Simulation summary

At the r2SCAN level, BeCs$_{4}$P$_{2}$(10$\bar{1}$0) [#166] (8.6 Å thin film) shows a specific surface energy of 0.30 J m-2.
According to r2SCAN, Ag$_{2}$RuV(100) [#129] (8.8 Å thin film) has a specific surface energy of 1.83 J m-2.
According to MACE-MPA-0 (machine-learned potential), nickel(110) [#225] (4.9 Å thin film) has a specific surface energy of 2.68 J m-2. Experiment gives Ni (Fm-3m) a mean surface energy of 1.9 J/m² (at high temperature, weighted wire creep).
At the MACE-MPA-0 (machine-learned potential) level, the (10-10) surface of EuCdSn [P63mc] (16.9 Å film) shows a specific surface energy of 0.83 J m-2.
At the r2SCAN level, HgSSe$_{3}$Zn$_{3}$(010) [#8] (4.0 Å thin film) shows a specific surface energy of 0.29 J m-2.
At the HSE06 level, I$_{5}$K$_{3}$Na$_{2}$(010) [#71] (6.8 Å thin film) shows a specific surface energy of 0.08 J m-2.
At the MACE-MPA-0 (machine-learned potential) level, the (11-20) surface of VNiGa [P-6m2] (10.1 Å film) shows a specific surface energy of 1.81 J m-2.
According to PBEsol, CoFeNi(001) [#62] (11.2 Å thin film) has a specific surface energy of 2.72 J m-2.
According to PBEsol, AgF$_{4}$Pd(100) [#12] (7.1 Å thin film) has a specific surface energy of 0.14 J m-2.
At the r2SCAN level, the (100) surface of KNa2CrO4 [I-42m] (14.4 Å film) shows a specific surface energy of 0.51 J m-2.
At the r²SCAN+rVV10 level, Mo$_{2}$NiW$_{3}$(110) [#38] (7.8 Å thin film) shows a specific surface energy of 3.53 J m-2.
According to HSE06, CoHfSi$_{3}$(010) [#65] (10.2 Å thin film) (remark: doubtful: it includes the strain energy of another functional's geometry) has a specific surface energy of 2.49 J m-2.
At the r2SCAN level, the (110) surface of ThSe [Pm-3m] (5.1 Å film) shows a specific surface energy of 0.97 J m-2.
At the r²SCAN+D3(BJ)-ATM+SOC level, SSe$_{3}$Sr$_{4}$(010) [#13] (8.7 Å thin film) (remark: doubtful: it includes the strain energy of another functional's geometry) shows a specific surface energy of 0.89 J m-2.
According to SevenNet-l3i5 (machine-learned potential), Al$_{2}$CaPtZn(100) [#107] (6.2 Å thin film) has a specific surface energy of 0.96 J m-2.
At the HSE12s level, C$_{4}$MoTi$_{2}$V(11$\bar{2}$0) [#160] (6.0 Å thin film) (remark: doubtful: it includes the strain energy of another functional's geometry) shows a specific surface energy of 3.30 J m-2.